Computed values

compound  space group  system  method  remark  result
SiCl4 adsorbed on Si-terminated CoSi2(111) precovered with 6.3 CH2CHCH2 per nm²  -  1.12 nm² cell  RPBE//rev-vdW-DF2  the same calculation in rev-vdW-DF2 missed its lab check on clean surfaces; the surface itself rearranges; the search may have missed a lower arrangement of the layer  E_ads (negative if bound) 0.29 eV; ΔE_ads relative to the clean surface (positive = weaker adsorption) 0.06 eV
the reaction Ni(CH2CHCH2)(Cp)* → Ni(Cp)* + CH2CHCH2* on Si-terminated NiSi2(111) precovered with 15.6 Si per nm²  -  1.15 nm² cell  r²SCAN+rVV10//rev-vdW-DF2  the same calculation in rev-vdW-DF2 missed its lab check on clean surfaces' barriers; the surface itself rearranges; the layer rearranges into a lower form than its reference; the barrier may be far too high, as the path may not begin at the reactant's lowest pose; the path may rise further; only an estimate, as no saddle converged  reaction barrier measured from the adsorbed reactant 1.02 eV
a-Si₃N₄ with 4.3 NH₂/nm² and 4.3 NH/nm²  -  etch step (*N)3Si(OH) + H2O(g) → (*N)2Si(OH)2 + *NH (H2O breaking the Si-N back bond, with a neighbouring group of the surface as the proton's relay), central Si with r(Si–O) = 1.65 Å and r(Si–N) = 1.73, 1.78, 1.79 Å before reaction, scissile bond 1.73 Å, A_cell = 1.16 nm²  rev-vdW-DF2//r²SCAN+rVV10  not checked against measurements; its edge-sharing tetrahedra may be unusually reactive; one patch of a glass that a learned potential made; one site of one small amorphous model; the surface is metastable, as it has a lower form  energy change on forming the product from the separated reactants -0.24 eV
a-InGaZnO (In:Ga:Zn = 1:2:1)  -  H atom (of a hydroxyl; nearest O at 0.973 and 2.03 Å; its O has Ga at 1.87 Å (which has 4 O), Zn at 2.28 Å (3 O), In at 2.41 Å (6 O)) at interstitial H (charge -1; as a hydroxyl; nearest metals Zn at 2.2 Å, Ga at 2.2 Å, In at 2.7 Å, Zn at 2.8 Å and Ga at 3.1 Å)  LAK on r²SCAN geometries  such values missed their lab check, which had only other elements; a learned potential made the glass; metals trap two of the electrons, and in HSE06 such forms are almost never as stable as charge +1  quadrupolar coupling C_Q(²H) 0.275 MHz; electric-field-gradient (EFG) asymmetry η 0.04
Al2O3 on Al0.25Ga0.75N(0001)  -  Ga atom (bonded to 3 N at 1.87 to 1.89 Å and 1 H at 1.91 Å; bonded to the added H; 3.5 Å into the Al0.25Ga0.75N from the interface at the N face (000-1) of Al0.25Ga0.75N) at interstitial H (charge +1; 5.4 Å into the Al0.25Ga0.75N from the interface at the N face (000-1) of Al0.25Ga0.75N) in a stack  HSE06 ΔSCF  atoms' shifts narrowly missed their lab check; one small model of the interface; the glass has partly ordered  defect-induced shift in the Ga 2p binding energy of the same atom 1.35 eV
bare m-HfO₂(001) surface  -  Cl atom (in ClF; bonded to F, and to O of the surface) of reacted ClF3 (split into ClF (on O) and 2 × F (on Hf)), adsorbed at an areal density of 0.95/nm²  r²SCAN ΔSCF on r²SCAN+rVV10 geometries  its lab check passed, but had no case like this; the surface is metastable, as it has a lower form; other products may be lower; less sure, as electrons probably drifted into a level that the hole pulls down  BE(Cl 2p3/2) relative to E_vac of the surface prior to adsorption (single-line experimental calibration) 209.35 eV
rock salt ZnS with Mg on 50% of the cation sites  -  stress-free, one quasi-random Zn24Mg24S48 cell  DFT-LDA  not checked against measurements  lattice parameter a 5.052 Å
HZO (HfZrO₄)  Pc, monoclinic  vacancy–lanthanum defect pair (VO–LaZr), 1Hf+2Zr-coordinated O site (mean 2.11 Å), net spin polarization 1 μB in the -2 charge state and 0 μB in the -3 charge state  HISS  one charge is never the lowest (negative U); the host also self-traps holes; such values missed their lab check  spectral width of the emission at T = 0 K (h⁺ capture, initial q = -3) 0.47 eV